DFT results

PBEsol on rescaled r2SCAN geometries run on molybdenum (Mo) (Im-3m, #229), Mg_Mo + N_i defect complex, 2.25 Å pair in a 108-site cell, 4 host atoms common to both first shells, N–Mo coordination number 5 (remark: not checked against measurements; the interaction reaches far, so further shells and periodic images may matter) finished: pair binding energy (positive when binding is favorable) = 0.413 eV